First-principles data

Crystal	Symmetry	System	Theory	Remark	Result
freestanding Hf0.5Zr0.5O2 membrane with (011) faces and 8 cation layers, derived from the polar oIII polymorph (Pca2_1)	-	polar axis c, Hf and Zr in alternate planes, with 2 H2O taken up on each face and 1 × (H⁺ taken off on the positive face and H⁺ added on the negative face) per 37 Å² cell	r2SCAN+rVV10	not checked against measurements	effective coordination number in cation layer 1, counted from the positively polarized surface 5.6; effective coordination number in cation layer 2, counted from the positively polarized surface 6.9; effective coordination number in cation layer 3, counted from the positively polarized surface 6.8; effective coordination number in cation layer 4, counted from the positively polarized surface 6.8; effective coordination number in cation layer 5, counted from the positively polarized surface 6.8; effective coordination number in cation layer 6, counted from the positively polarized surface 6.7
homogeneous gas reaction in which RhCl(PF3)2 and SiH2Cl2 swap ligands to yield RhH(PF3)2 and SiHCl3	-	-	r2SCAN-D4//ωB97X-D3(BJ)	not checked against measurements	enthalpy change at 298 K from the separated reactants to the singlet activated complex of step 2 of 2 -57.0 kJ/mol
amorphous oxide of Ga and Zn in the atomic ratio 5:1	-	O atom (bonded to 2 Ga and 1 Zn; 3.64 Å from the defect) at interstitial H (charge -1; as a hydroxyl; nearest metals Ga at 2.3 Å, Zn at 2.8 Å, Ga at 3.0 Å, Ga at 3.1 Å and Ga at 3.1 Å)	r2SCAN	such values missed their lab check; a learned potential made the glass; metals trap two of the electrons, and in HSE06 such forms are almost never as stable as charge +1	¹⁷O quadrupole coupling C_Q (eQV_zz/h) 5.07 MHz; electric-field-gradient (EFG) asymmetry η 0.58
vitreous HfSiO4	-	reaction Hf-O + H2 → Hf-H + H-O of one molecule with one Hf-O bond, mean over 3 typical bonds	r2SCAN+rVV10	barely checked against measurements; a learned potential made the glass; probably about 0.2 eV too low, to judge by coupled cluster on molecules; the search is unsure in glasses with a metal; at some sites the attacked bond doesn't fully break	transition state energy ETS (referenced to the free gas and pristine glass) 1.86 eV
freestanding ZrO2 membrane with (111) faces and 5 cation layers, derived from the polar oIII polymorph (Pca2_1)	-	polar axis c, 1×2 cell, with 1 × (OH⁻ added on the positive face and H⁺ added on the negative face) per 92 Å² cell	r2SCAN+rVV10	not checked against measurements	mean bond length ⟨d⟩ between OH and its 2 cation neighbours on the face with negative bound charge 2.22 angstrom; average net Bader charge of 2-fold cation-coordinated OH at the negative polar surface -0.71 e
Ti(C5H5)2Cl2 in solid form	-	molecular crystal, space group P-1, 4 formula units per primitive cell, hypothetical packing copied from the Zr analogue	r2SCAN-D4//rev-vdW-DF2	the same calculation in rev-vdW-DF2 missed its lab check on differences between like compounds	electronic energy change on sublimation (no vibrational terms) 104.3 kJ/mol; molar enthalpy of sublimation at T = 298 K 99.2 kJ/mol; ΔE_disp (D4 part of the static sublimation energy) 51.6 kJ/mol
clean (110) surface of molybdenum	-	reaction InMe3 → InMe2* + Me* (InMe3 = trimethylindium) at a full inhibitor layer of butanethiol (bound by BuSH → C4H9S* + ½ H2; 5.9 per nm²), 1.54 nm² cell, gas at 10 Pa	transition-state theory on optB88-vdW//r2SCAN+rVV10	not checked against measurements; a higher saddle may lie on the way; from a constrained structure, not a true saddle; the inhibitors move aside, over an unknown barrier; the product can fall back, so it assumes a further step that takes 1 s; with estimated vibrations	base-10 logarithm of the per-site net rate in s⁻¹ at 150 °C, assuming no competing reactions -33.0; base-10 logarithm of the per-site net rate in s⁻¹ at 250 °C, assuming no competing reactions -29.5; base-10 logarithm of the per-site net rate in s⁻¹ at 350 °C, assuming no competing reactions -27.1
monoclinic HfO2	-	hafnium-site aluminum, charge +1, spin 1, about C1 symmetry, nucleus: O with 3 Hf at 2.03 to 2.18 Å, 2.71 Å from the atom with the most spin	r2SCAN on HSE06 geometries	a lower, rearranged state exists; in a test radical the isotropic part was over 25% off the all-electron value	¹⁷O Fermi contact term -7.39 MHz; electron–nuclear dipolar coupling constant T for ¹⁷O (A∥ = A_iso + 2T) -5.79 MHz
amorphous oxide of In and Zn in the atomic ratio 1:1	-	In atom (neighbours O at 2.08, 2.14, 2.16, 2.17 and 2.19 Å; H at 2.43 Å; nearest metal Zn at 3.05 Å; 2.43 Å from the defect) at interstitial H (charge 0; as H on metal; nearest metals Zn at 1.7 Å, Zn at 1.8 Å, In at 2.4 Å, Zn at 3.2 Å and In at 3.3 Å)	LAK on r2SCAN geometries	a learned potential made the glass; the structure isn't a minimum in HSE06; the isotropic part lacks core polarization; this form is never the stable one in HSE06	¹¹⁵In isotropic hyperfine coupling constant -40.4 MHz; principal ¹¹⁵In hyperfine coupling constant of least magnitude -37.9 MHz; intermediate-magnitude principal value of the ¹¹⁵In hyperfine tensor -40.9 MHz; largest-magnitude principal value of the ¹¹⁵In hyperfine tensor -42.4 MHz
alpha-SnO	-	tin-site lead, with the pure elements as reservoirs	rev-vdW-DF2 with HSE06 band edges	an unsure finite-size correction; not checked against measurements	energy of defect formation with the Fermi level at the gap centre 0.42 eV; most stable charge state with the Fermi level at midgap 0.00 e
Cl adatom on CsCl-type NiAl(110), one per surface cell	-	93 Å² surface cell	r2SCAN	not checked against measurements	k∥-conserving fraction of electron reflection 0.76; interband reflection fraction for electrons 0.08
a-WO3 surface (4.1 OH nm⁻²) representing the native oxide of tungsten	-	reaction O-H* + Mo(C6H6)2 → O-Mo(C6H6)(C6H6·H)*, 1.46 nm² cell	rev-vdW-DF2//r2SCAN+rVV10	not checked against measurements; a structure isn't fully relaxed; one patch of a glass that a learned potential made	reaction energy before product desorption, relative to the separated reactants -0.92 eV
α-cristobalite SiO2(101) surface with 4.9 single silanol groups per nm²	-	Al atom (in C6H19AlHfN3O2; bonded to 2 O, and to 2 O of the surface) of the adsorbed product of the step Al-O-H* + Hf(NMe2)4 → Al-O-Hf(NMe2)3* + HNMe2 (earlier: AlMe3 monomer binds at O-H and loses Me as CH4, then H2O replaces the grafted group's Me with OH, releasing CH4 (twice)), coverage 0.61 per nm²	r2SCAN on r2SCAN+rVV10 geometries	the product may have lower forms	ground-state Bader charge of Al 2.49 e; final-state Bader charge of Al, including the core-hole charge 2.98 e; adsorbate's uptake of Bader electrons in response to core ionisation (overstates the charge transfer) 0.24
the aqueous cleavage of the Si-N bond of Si(OH)2-NH in the ring Si(OH)2NH(SiH2NH)3 (a cluster model of silicon nitride) by H3PO4	-	3 further explicit waters, etchant at 1 mol/L, associative path	ωB97M-V/SMD//B3LYP-D4	this method missed its lab check	ΔG(separated reactants → reactant complex) at 25 °C 19.4 kJ/mol; ΔG‡(TS1) vs. separated reactants (Si–O formation, 25 °C) 38.4 kJ/mol; free energy ΔG of the reaction intermediate referenced to infinitely separated reactants (adduct, 25 °C) 6.2 kJ/mol; Gibbs energy of the Si–N cleavage transition state (TS2) at 25 °C measured from the reactants at infinite separation 21.6 kJ/mol; ΔG(separated reactants → product complex) at 25 °C -38.5 kJ/mol
CF3C(O)O* dissociation into CF3* and CO2* on Rh(111)	-	-	harmonic transition-state theory on RPBE//rev-vdW-DF2	-	log10(k1/s⁻¹), forward step, T = 200 °C -10.0; log10(k1/s⁻¹), forward step, T = 300 °C -5.9; log10(k1/s⁻¹), forward step, T = 400 °C -3.1; log10 of the reverse reaction rate per site in s⁻¹ at unit coverages and 300 °C -10.1
the gas-phase dissociative ionization e⁻ + AsH2(OH) → AsH2⁺ + OH + 2 e⁻	-	-	B2GP-PLYP-D3(BJ)//ωB97X-D3(BJ)	not checked against measurements	thermochemical onset at 0 K 12.58 eV
Au	Fm-3m, no. 225	suspended 0.56 nm diameter [111]-oriented nanowire, 10 atoms per repeat	PBEsol + non-self-consistent spin-orbit coupling on rescaled r2SCAN geometries	partly reconstructed from the ideal cut	density of states at the Fermi level 0.287 states/(eV atom)
gaseous MgHCl⁻	-	doublet, anion of: chlorohydridomagnesium	ωB97X-D3(BJ)	-	ZPE correction 0.132 eV
Si(111) with every top Si atom bearing a single H	-	etch step (*Si)SiH2Cl → *SiH + SiHCl(g) (SiHCl leaving), 1.15 nm² cell	r2SCAN+rVV10	-	new Si–H bond length in the product 1.50 angstrom
reaction MoCl4(g) + 4 SiH3Cl(g) → MoSi2(s) + 2 SiCl4(g) + 6 H2(g), per MoCl4 consumed	-	-	ωB97M(2) with measured sublimation enthalpies and rev-vdW-DF2's formation energy of the solid	the same calculation in ωB97M-V missed its lab check	reaction enthalpy at 298 K -5.44 eV
IrAl/ZrO2/IrAl capacitor (polar Pca2_1 (001) film, (110) electrodes, short-circuited)	-	8 cation planes thick, CsCl-type IrAl strained to fit the film, abrupt single-domain model, polarization counted from cubic fluorite, at the interface that the polarization points away from	r2SCAN+rVV10	not checked against measurements; the film reconstructed here	out-of-plane separation Δz between the film's outermost cations and the electrode's terminating plane 2.74 angstrom; first-layer buckling of the electrode 0.49 angstrom; QTAIM charge per unit area on the closer half of the electrode 3.81 e/nm²; mean Bader charge on the outermost oxygen atoms of the film -1.39 e; furthest extent of the film's oxygen beyond its last cation layer towards the electrode 1.53 angstrom
hydrogen interstitial near the heterointerface of an amorphous Al2O3 film on amorphous SiO2	-	4.9 Å into the amorphous Al2O3 from interface 2, bonded to 1 O at charge +1, bonded to 2 Al at charge -1	r2SCAN	one site in one model; shallow levels aren't counted; includes a wider rearrangement of the stack	stable charge state q at EF = EV (amorphous Al2O3) 1 e; most stable charge state when EF lies at the CBM of a-Al2O3 -1 e
one absorbed water molecule (undissociated or split into a hydroxyl pair) in an amorphous oxide with cation ratio In:Ga:Zn = 2:1:2	-	at a site beside a void where it rests at charge 0 as two hydroxyls, with O bonded to Ga at 2.10 Å, Zn at 2.19 Å, In at 2.28 Å, and O bonded to Ga at 1.92 Å, Zn at 2.20 Å, In at 2.22 Å, Fermi level at the conduction band minimum, against water vapour	HSE06	a learned potential made the glass; not checked against measurements, and a related check on crystals missed; without dispersion; one site in one model	E^f (q = 0) -0.31 eV
VSi2	P6222, no. 180	suspended 0.46 nm diameter [2-1-10]-oriented nanowire, 6 atoms per repeat, as V2Si4	r2SCAN	not checked against measurements; magnetic here, unlike the bulk, perhaps spuriously	energy per atom relative to the bulk crystal at 0 K 1.291 eV per atom; excess energy per unit nominal surface area at 0 K 1.90 J m-2